DFT results

Al$_4$Ru$_5$Nb in #123
functional: PET-OMat-S (machine-learned potential)
shear modulus (Hill average): 99.89 GPa
Young's modulus (Hill average): 256.9 GPa
elastic constant C11: 318.2 GPa
elastic constant C12: 142.9 GPa
elastic constant C13: 137.4 GPa
elastic constant C33: 328.9 GPa

Li4SnS4 in I-42m
functional: PBEsol
shear modulus (Hill average): 11.06 GPa
Young's modulus (Hill average): 28.43 GPa
elastic constant C11: 54.16 GPa
elastic constant C12: 17.42 GPa
elastic constant C13: 17.37 GPa

Al$_3$InNAs$_3$ in #25
functional: MACE-MPA-0 (machine-learned potential)
shear modulus (Hill average): 27.61 GPa
Young's modulus (Hill average): 74.65 GPa
Poisson's ratio (Hill average): 0.352
Vickers hardness (empirical estimate): 4.169 GPa
longitudinal speed of sound in a polycrystal: 5.239 km/s
transverse speed of sound in a polycrystal: 2.504 km/s

Ca2OsBiO6 in R-3
functional: PBEsol
shear modulus (Hill average): 52.40 GPa
Young's modulus (Hill average): 138.5 GPa
elastic constant C11: 238.5 GPa
elastic constant C12: 120.7 GPa
elastic constant C13: 84.09 GPa
elastic constant C33: 153.4 GPa

ZnHg$_2$Se$_2$Te in #119
functional: PBEsol
shear modulus (Hill average): 16.29 GPa
Young's modulus (Hill average): 44.21 GPa
elastic constant C11: 79.13 GPa
elastic constant C12: 30.81 GPa
elastic constant C13: 44.75 GPa
elastic constant C33: 64.65 GPa

HfCu$_2$SSe$_2$ in #12
functional: MACE-MPA-0 (machine-learned potential)
shear modulus (Hill average): 20.39 GPa
Young's modulus (Hill average): 52.99 GPa
Poisson's ratio (Hill average): 0.300
longitudinal speed of sound in a polycrystal: 3.290 km/s
transverse speed of sound in a polycrystal: 1.759 km/s
elastic Debye temperature: 212.7 K

MnV5Cr2 in I4/mmm, on the lattice of TiV5Cr2
functional: SevenNet-l3i5 (machine-learned potential)
shear modulus (Hill average): 47.50 GPa
Young's modulus (Hill average): 128.8 GPa
elastic constant C11: 218.4 GPa
elastic constant C12: 116.5 GPa
elastic constant C13: 113.0 GPa
elastic constant C33: 223.5 GPa

NbAu7 in Fm-3m
functional: PET-OMat-S (machine-learned potential)
shear modulus (Hill average): 16.19 GPa
Young's modulus (Hill average): 46.82 GPa
elastic constant C11: 164.7 GPa
elastic constant C12: 133.6 GPa
elastic constant C44: 16.64 GPa
Poisson's ratio (Hill average): 0.446

ordered Ge$_{0.875}$Si$_{0.125}$ in #215
functional: MACE-MPA-0 (machine-learned potential)
shear modulus (Hill average): 43.23 GPa
Young's modulus (Hill average): 108.8 GPa
elastic constant C11: 115.6 GPa
elastic constant C12: 55.09 GPa
elastic constant C44: 54.90 GPa
Poisson's ratio (Hill average): 0.259

HgAgLa$_2$ in #225
functional: PET-OMAD-S (machine-learned potential)
shear modulus (Hill average): 5.97 GPa
Young's modulus (Hill average): 17.29 GPa
elastic constant C11: 55.89 GPa
elastic constant C12: 55.15 GPa
elastic constant C44: 18.16 GPa
Poisson's ratio (Hill average): 0.448

Al$_8$NiTa$_2$Ti in #25
functional: PET-OMat-S (machine-learned potential)
shear modulus (Hill average): 69.72 GPa
Young's modulus (Hill average): 175.7 GPa
Poisson's ratio (Hill average): 0.260
longitudinal speed of sound in a polycrystal: 5.925 km/s
transverse speed of sound in a polycrystal: 3.373 km/s
elastic Debye temperature: 448.1 K

Cd$_2$AuAg$_3$Ge$_2$S$_4$Se$_4$ in #5
functional: PET-MAD-S 1.6 (machine-learned potential)
shear modulus (Hill average): 13.00 GPa
Young's modulus (Hill average): 35.47 GPa
Poisson's ratio (Hill average): 0.364
longitudinal speed of sound in a polycrystal: 3.295 km/s
transverse speed of sound in a polycrystal: 1.524 km/s
elastic Debye temperature: 175.4 K

AuCaAs in #187
functional: PET-OMAD-S (machine-learned potential)
shear modulus (Hill average): 28.43 GPa
Young's modulus (Hill average): 74.57 GPa
elastic constant C11: 149.2 GPa
elastic constant C12: 80.31 GPa
elastic constant C13: 30.71 GPa
elastic constant C33: 73.59 GPa

Cr$_2$Ti$_3$ in #166
functional: MACE-MPA-0 (machine-learned potential)
shear modulus (Hill average): 45.81 GPa
Young's modulus (Hill average): 123.2 GPa
elastic constant C11: 197.2 GPa
elastic constant C12: 97.97 GPa
elastic constant C13: 99.54 GPa
elastic constant C33: 200.3 GPa

NaSb$_3$O$_4$Br$_2$ in #38
functional: MACE-MPA-0 (machine-learned potential)
shear modulus (Hill average): 19.84 GPa
Young's modulus (Hill average): 50.84 GPa
Poisson's ratio (Hill average): 0.281
longitudinal speed of sound in a polycrystal: 3.486 km/s
transverse speed of sound in a polycrystal: 1.923 km/s
elastic Debye temperature: 239.3 K

Ba$_4$Ge$_3$O$_{10}$ in #139
functional: rigid-ion Morse (force field)
shear modulus (Hill average): 60.25 GPa
Young's modulus (Hill average): 158.9 GPa
elastic constant C11: 192.9 GPa
elastic constant C12: 118.0 GPa
elastic constant C13: 117.8 GPa
elastic constant C33: 223.0 GPa